Computed values

At the r2SCAN level, a single iron impurity atom in C49 TiSi$_2$ (space group Cmcm, #63) (remark: it replaces Si) shows a dissolution energy at saturation of 1.20 eV, a misfit volume ΔV of 1.2 Å³ per solute atom and a magnetic moment m of the solute of 2.7 μ_B.
According to r2SCAN, a single chromium impurity atom in orthorhombic PtSi (space group Pnma, #62) (remark: it replaces Pt) has a dissolution energy at saturation of -0.08 eV, a misfit volume ΔV of -3.7 Å³ per solute atom and a magnetic moment m of the solute of 1.8 μ_B.
According to r2SCAN, a single titanium impurity atom in Ir$_2$Si (space group Pnma, #62) (remark: it replaces Si) has a dissolution energy at saturation of 0.86 eV and a misfit volume ΔV of 2.8 Å³ per solute atom.
At the r2SCAN level, a single aluminum impurity atom in D03 WTa$_3$ (space group Fm$\bar{3}$m, #225) (remark: it replaces Ta) shows a dissolution energy at saturation of 0.39 eV, a misfit volume ΔV of -2.1 Å³ per solute atom and a vacancy–solute binding energy at the most strongly binding neighbor site of 0.35 eV.
According to r2SCAN, a single aluminum impurity atom in hexagonal Mn$_3$Ge (remark: it replaces Ge) has a dissolution energy at saturation of -0.07 eV and a misfit volume ΔV of 0.5 Å³ per solute atom.
According to r²SCAN+rVV10, a single niobium impurity atom in In$_3$Te$_4$ (space group R$\bar{3}$m, #166) (remark: it replaces In) has a dissolution energy at saturation of 0.94 eV, a misfit volume ΔV of -4.4 Å³ per solute atom and a magnetic moment m of the solute of 1.3 μ_B.
According to r2SCAN, a dilute Sr solute in Hf2Si (space group I4/mcm) (remark: it replaces Hf) has a dissolution energy at saturation of 3.52 eV and a misfit volume ΔV of 12.4 Å³ per solute atom.
At the r2SCAN level, a single zinc impurity atom in L12 InSc$_3$ (remark: it replaces In) shows a dissolution energy at saturation of 0.51 eV and a misfit volume ΔV of -7.2 Å³ per solute atom.
According to r2SCAN, a single chromium impurity atom in orthorhombic Cu$_2$GeSe$_3$ (remark: it replaces Ge) has a dissolution energy at saturation of 0.82 eV, a misfit volume ΔV of -4.0 Å³ per solute atom and a magnetic moment m of the solute of 3.0 μ_B.
According to r2SCAN, a dilute Al solute in Y6Co2Ga (space group Immm) (remark: it replaces Ga) has a dissolution energy at saturation of -0.17 eV and a misfit volume ΔV of 3.3 Å³ per solute atom.
According to r2SCAN, a dilute Nb solute in cubic Laves phase LaAl2 (space group Fd-3m) (remark: it replaces Al) has a dissolution energy at saturation of 0.80 eV and a misfit volume ΔV of 1.7 Å³ per solute atom.
According to r²SCAN+rVV10, a dilute Sc solute in BaAs3 (space group C2/m) (remark: it replaces Ba) has a dissolution energy at saturation of 2.10 eV and a misfit volume ΔV of -16.0 Å³ per solute atom.
At the r2SCAN level, a single nickel impurity atom in TiN (remark: it replaces Ti) shows a dissolution energy at saturation of 1.40 eV, a misfit volume ΔV of -0.6 Å³ per solute atom and a magnetic moment m of the solute of 1.4 μ_B.
At the r2SCAN level, a dilute O solute on C's site in V2AlC MAX phase (space group P63/mmc) shows a dissolution energy at saturation of 1.62 eV and a misfit volume ΔV of -1.3 Å³ per solute atom.
According to r2SCAN, a single tin impurity atom in Mg$_3$La$_2$Ca (space group P4/mmm, #123) (remark: it replaces Mg) has a dissolution energy at saturation of 0.46 eV and a misfit volume ΔV of -7.1 Å³ per solute atom.
According to r2SCAN, a single aluminum impurity atom in V$_3$CP (space group Cmcm, #63) (remark: it replaces P) has a dissolution energy at saturation of 0.71 eV and a misfit volume ΔV of 3.7 Å³ per solute atom.
According to r2SCAN, dilute barium incorporated on the vanadium sublattice in V$_2$B$_3$ (space group Cmcm, #63) has a dissolution energy at saturation of 11.52 eV and a misfit volume ΔV of 14.9 Å³ per solute atom.
At the r2SCAN level, a dilute Cu solute in Zr3V3C (space group Fd-3m) (remark: it replaces V) shows a dissolution energy at saturation of -0.10 eV and a misfit volume ΔV of -1.9 Å³ per solute atom.
At the r2SCAN level, a dilute Nb solute in NiBi (space group Cmcm) (remark: it replaces Bi) shows a dissolution energy at saturation of 1.45 eV and a misfit volume ΔV of -7.4 Å³ per solute atom.
At the r2SCAN level, a dilute Cu solute in B2 CoGa (space group Pm-3m) (remark: it replaces Co) shows a dissolution energy at saturation of 0.39 eV and a misfit volume ΔV of 4.1 Å³ per solute atom.
At the r2SCAN level, a dilute Co solute in Cr2AlC MAX phase (space group P63/mmc) (remark: it replaces Cr) shows a dissolution energy at saturation of 1.16 eV, a misfit volume ΔV of -1.5 Å³ per solute atom and a magnetic moment m of the solute of 1.0 μ_B.
At the r2SCAN level, a single copper impurity atom in Mo$_2$C (space group Pbcn, #60) (remark: it replaces Mo) shows a dissolution energy at saturation of 1.55 eV and a misfit volume ΔV of -1.9 Å³ per solute atom.
According to r2SCAN, a dilute Zr solute in CoNi3Si8 (space group Pm-3m) (remark: it replaces Si) has a dissolution energy at saturation of 2.63 eV and a misfit volume ΔV of 13.8 Å³ per solute atom.
According to r2SCAN, a single silver impurity atom in tetragonal Pt$_2$Si (remark: it replaces Pt) has a dissolution energy at saturation of 0.89 eV and a misfit volume ΔV of 3.0 Å³ per solute atom.
According to r2SCAN, a dilute Si solute in Ta3Ni20B6 (space group Fm-3m) (remark: it replaces Ta) has a dissolution energy at saturation of 0.34 eV and a misfit volume ΔV of -3.7 Å³ per solute atom.
At the r2SCAN level, a single germanium impurity atom in AlFeCo$_2$ (space group Fm$\bar{3}$m, #225) (remark: it replaces Al) shows a dissolution energy at saturation of -0.27 eV and a misfit volume ΔV of 0.9 Å³ per solute atom.
At the r2SCAN level, a dilute Mo solute in epsilon-Cu3Sn (space group Pmmn) (remark: it replaces Cu) shows a dissolution energy at saturation of 1.53 eV and a misfit volume ΔV of 5.6 Å³ per solute atom.
According to r2SCAN, a dilute Co solute in Sr2Cr3As2O2 (space group I4/mmm) (remark: it replaces Cr) has a dissolution energy at saturation of 0.16 eV, a misfit volume ΔV of -1.3 Å³ per solute atom and a magnetic moment m of the solute of 1.8 μ_B.
According to r2SCAN, a single barium impurity atom in Fe$_6$TiGe$_6$ (space group P6/mmm, #191) (remark: it replaces Ti) has a dissolution energy at saturation of 3.44 eV and a misfit volume ΔV of 20.7 Å³ per solute atom.
At the r2SCAN level, a single strontium impurity atom in Nb$_5$Se$_4$ (space group I4/m, #87) (remark: it replaces Se) shows a dissolution energy at saturation of 3.47 eV and a misfit volume ΔV of 5.0 Å³ per solute atom.
At the r2SCAN level, a single silicon impurity atom in Ta$_9$Ni$_2$S$_6$ (space group P$\bar{6}$2m, #189) (remark: it replaces Ni) shows a dissolution energy at saturation of 0.42 eV and a misfit volume ΔV of 1.6 Å³ per solute atom.
According to r2SCAN, a dilute Sb solute in Cr2N (space group P-31m) (remark: it replaces Cr) has a dissolution energy at saturation of 4.30 eV and a misfit volume ΔV of 11.9 Å³ per solute atom.